Computed values

Crystal, Space group, Case, Functional, Remark, Result
tetragonal BiAg2IF4, P4/mmm, -, hybrid DFT (HSE06), -, calculated band gap 1.42 eV
orthorhombic Sn10In12Y2PTe23 (010) surface, Imm2, -, r²SCAN+rVV10, -, surface energy 0.37 J/m2
TiPt2Cd, P4/mmm, -, DFT (r2SCAN), the magnetic order is undecided, net magnetic moment 0.00 μB/atom
Pd3Te, I4/mmm, -, DFT (r2SCAN), -, volume 19.7 Å³/atom
rhombohedral Mo2Mn3CoN6, R3m, -, DFT (r2SCAN), -, calculated least direct gap 0.14 eV
triclinic Ga2Zn3MgSr4Li2N8, P1, -, DFT (r2SCAN), -, shear modulus 78 GPa; Young's modulus 188 GPa
orthorhombic Ga24Th10RbCs4, Pmm2, -, r²SCAN+rVV10, -, formation energy -0.59 eV/atom
cubic AgBa2Sb, Fm-3m, -, hybrid DFT (HSE06), -, calculated band gap 0.48 eV
orthorhombic NbAg2RbS4, I222, -, r²SCAN+rVV10, -, bulk modulus 28 GPa
CdGa2SiAs4, I-4, -, r²SCAN+rVV10, -, density 5.20 g/cm³; energy above competing phases 37 meV/atom; cohesive energy 3.33 eV/atom
monoclinic TaBiLi2O6, Pc, -, r²SCAN+rVV10, -, net magnetic moment 0.00 μB/atom
hexagonal Mn3V2As3 (10-12) surface, P6_3/mcm, -, r²SCAN+rVV10, -, work function 4.48 eV
BaTm2Se4, Pnma, -, "G₀W₀@r²SCAN, before the exciton", 4f levels left out, "calculated band gap by G0W0, before the exciton 2.76 eV"
tetragonal Ac2O3 (actinium oxide), I-42d, -, DFT (r2SCAN), -, shear modulus 36 GPa; Young's modulus 96 GPa
tetragonal BeCdS2, I-42d, -, hybrid DFT (HSE06), -, calculated least direct gap 3.56 eV; calculated band gap with spin-orbit coupling 3.55 eV
Ag2GaAl2C, P-3m1, -, DFT (r2SCAN), -, formation energy -0.01 eV/atom
tetragonal Co4MnGe6 (001) surface, I-42m, -, DFT (r2SCAN), -, surface energy 1.53 J/m2
tetragonal HfBaLi2S4, I-42m, -, r²SCAN+rVV10, -, density 4.02 g/cm³; energy above competing phases 87 meV/atom; cohesive energy 4.90 eV/atom
monoclinic HfRaSe3, C2/m, -, DFT (r2SCAN), -, net magnetic moment 0.00 μB/atom
orthorhombic SnHPO3 (tin(II) phosphite), Cmce, -, hybrid DFT (HSE06), -, calculated least direct gap 4.47 eV; calculated band gap with spin-orbit coupling 4.34 eV
orthorhombic Ir2Co, Immm, -, DFT (r2SCAN), -, energy of the cheapest swap of two unlike atoms 0.06 eV
cubic WBe3N4, P-43m, -, a search for surface states (r²SCAN), may differ on a face or cut of like energy; a learned potential puts a cut that couldn't be used 0.51 J/m² lower, calculated part of the gap that surface states fill 1.13 eV; calculated reach of filled surface states into the gap 0.71 eV; calculated reach of empty surface states into the gap 0.42 eV
Li4BaZn, Pmmm, (110) surface, RPBE, -, adsorption energy of N by RPBE -1.10 eV
tetragonal Pt6Co5Si, P4/mmm, -, DFT (r2SCAN), -, density 15.35 g/cm³; cohesive energy 5.42 eV/atom; states at Fermi level 0.541 per eV per atom